Sr2HfO4 in Pbam was studied in r2SCAN, where its crystal density equals 6.68 g/cm3, its energy above the convex hull of competing phases equals 47 meV per atom and its atomization energy per atom equals 6.46 eV per atom.
Mn₃Ta₂O₈ in I4₁/a was studied in r²SCAN+U, where its bulk modulus K equals 137 GPa.
AgCl in P6₃/mmc was studied in HSE06, where its calculated energy band gap equals 2.4 eV. When AgCl (rock-salt, Fm-3m) is measured, the band gap is 3.2 eV (300 K, indirect).
Within r2SCAN, MgMn4S5 in R-3m is found to have a volume of 17 Å3/atom.
Within phonons at Γ and the response to a field (r²SCAN+rVV10), Zn₂BiSb₃ in P4₁ (temperature: 600, bands: hse06, carriers: electrons, doping: 19) is found to have a relative permittivity ε_r (static, AMSET input) of 15.0 and an effective POP energy of 16 meV.
CsHgGaTe₃ in C2/c (temperature: 300) was studied in Boltzmann equation in PET-MAD, on a structure that the potential relaxed and DFT didn't, where its relative weight of the Wigner coherence term in κ_lat at room temperature (BTE with an ML interatomic potential) equals 30.44 %, its relative contribution of four-phonon processes to the scattering of heat-carrying modes at room temperature, from the Boltzmann transport equation with a machine-learned potential equals 12.8 %, its phonon mean free path at which the normalized cumulative κ_L reaches 0.5 (BTE with an MLFF, T = 300 K) equals 19.2 nm, its κ_ph(300 K) along a from Boltzmann transport with a machine-learned force field equals 0.42 W/m·K, its MLIP-BTE κ_l ∥ b at room temperature equals 0.42 W/m·K and its κ_L along c at room temperature (MLIP-BTE) equals 0.23 W/m·K.
Li₄B₃C in P6̄m2 was studied in a learned potential, on a structure that the potential relaxed and DFT didn't, where its volume of the MLFF-optimized structure without DFT optimization equals 9.98 Å3/atom, its E_f (MLIP energy and geometry, not DFT-relaxed) equals -0.172 eV per atom and its energy relative to competing phases from a machine-learning potential, on a geometry optimized with the potential but not with DFT equals 114 meV per atom.
Zr₃TeSe₂ in P6̄m2 was studied in r2SCAN, where its modulus of rigidity (G) equals 71 GPa and its modulus of elasticity in tension equals 177 GPa.
Within Boltzmann equation in PET-MAD, on a structure that the potential relaxed and DFT didn't, CuZn₆GaS₈ in P4̄2m (temperature: 300) is found to have a relative contribution of four-phonon processes to the scattering of heat-carrying modes at room temperature, from the Boltzmann transport equation with a machine-learned potential of 19.2 %, a phonon mean free path at which the normalized cumulative κ_L reaches 0.5 (BTE with an MLFF, T = 300 K) of 259.8 nm, a κ_ph(300 K) along a from Boltzmann transport with a machine-learned force field of 15.87 W/m·K, a MLIP-BTE κ_l ∥ b at room temperature of 15.87 W/m·K and a κ_L along c at room temperature (MLIP-BTE) of 16.19 W/m·K.
Zn3BeS4 in I-42m was studied in r2SCAN, where its volume equals 18 Å3/atom.
Ca₃Al₂TiSi₃O₁₃F₂ in P1̄ was studied in HSE06, where its volume equals 11 Å3/atom.
Within HSE06, AgAlP₂Se₆ in P3̄1c is found to have a calculated energy band gap of 2.3 eV. In the lab, AgAlP2Se6 (monoclinic) shows a band gap of 2.42 eV.
SrHf₃S₆ in C2/m was studied in r²SCAN+rVV10, where its bulk modulus K equals 54 GPa.
NaCaSnTaN₄ in R3m was studied in r²SCAN+rVV10, where its calculated min. direct gap equals 0.39 eV.
Within HSE06, CuTi3S6 in R-3 is found to have a volume of 18 Å3/atom.
Within r²SCAN with independent particles and HSE06's gap, at long wavelengths, GaSe in Pnnm is found to have an independent-particle birefringence Δn in the long-wavelength limit of 0.520 and an independent-particle refractive index in the long-wavelength limit of 3.14. As measured, GaSe (phase not stated) has a size of the birefringence of 0.373 (single crystal, negative (ne < no)) and a refractive index of 2.75 (single crystal, at 1547 nm).
Within r²SCAN+rVV10, from the Fermi surface, BaScSi in P4/nmm is found to have a mean free-carrier plasma frequency ω_pl of 2.10 eV.
Pb₆CdTe₇ in R3̄ (temperature: 300) was studied in Boltzmann equation in r²SCAN+rVV10, where its average frequency-normalised phonon linewidth at room temperature (Boltzmann transport, r2SCAN) equals 8.50 %.
Within HSE06, CsGaSn₂₄Ge₄Sb₄ in F4̄3m is found to have a calculated min. direct gap of 0.79 eV, a crystal density of 5.06 g/cm3 and an energy above the convex hull of competing phases of 59 meV per atom.
Within r²SCAN+U, Sr16Cu8O23 in P-1 is found to have a net spin moment of 0.0 μ_B/atom.
Within r2SCAN, Fe4Co3 in I4/mmm is found to have a crystal density of 8.27 g/cm3, an energy above the convex hull of competing phases of 7 meV per atom, an atomization energy per atom of 4.89 eV per atom and a N(E_F) of 0.36 per eV per atom.
Within HSE06, without spin-orbit coupling, SiS₂ in I4₁/a (wavelength: 248, thickness: 2000, diameter: 50, bias: 3, gap: HSE06, bands: semilocal) is found to have a calculated bandgap of the photodiode absorber of 4.33 eV.
Within isotropic Eliashberg theory in r²SCAN, TiNb₃Zn in I4mm (spin-orbit: if heavy) is found to have a T_c (isotropic Migdal–Eliashberg) of 10.2 K.
The (112̄0) surface plane of Al₂WO₆ in P6/mcc was studied in r2SCAN, where its specific surface energy equals 0.6 J/m^2.
Within r²SCAN, with HSE06's ε∞, Gd₅Sc₃O₁₂ in P1 is found to have a static dielectric constant ε_0 of 15.
Ba3LaLu2ScO9 in I4mm was studied in Boltzmann equation in the hybrid HSE06, where its off-diagonal share of the phonon thermal conductivity at room temperature calculated with HSE06 equals 22 %, its ratio of largest to smallest principal lattice thermal conductivity at room temperature from the phonon Boltzmann equation at the HSE06 level equals 2.04, its lowest directional lattice thermal conductivity at room temperature from the Boltzmann transport equation with HSE06 equals 1.21 W/m·K, its mean relative phonon linewidth at room temperature (HSE06) equals 4.7 % and its average κ_L at room temperature (HSE06, BTE) equals 2.06 W/m·K.
Within r²SCAN+rVV10, the (0 1 0) surface plane of Cs₂BrCl₅ in P2₁/m is found to have an ionization potential (IP) of 6.5 eV.
Within r²SCAN, from the Fermi surface, Au₂SnSb in Pmn2₁ is found to have a mean free-carrier plasma frequency ω_pl of 4.06 eV.
Within r²SCAN+rVV10, P₂S₃ in P2/c is found to have a volume of 23 Å3/atom.
Within r2SCAN, SmMg₃Bi in P4/nmm is found to have a volume of 26 Å3/atom.
Within r2SCAN, CsInSb₄ in C2 is found to have a net spin moment of 0.0 μ_B/atom.
Within r2SCAN, Os₂GeSi₂ in Pbcn is found to have a volume of 14 Å3/atom.